Simulation summary

At the LAK on r2SCAN geometries level, an O atom (bonded to 1 In, 1 Ga and 1 Zn at 1.80 to 2.18 Å) in amorphous InGaZnO4 (defect-free, quenched sample 1) (remark: such values missed their lab check; a learned potential made the glass) shows a quadrupole coupling C_Q of ¹⁷O of 4.40 MHz.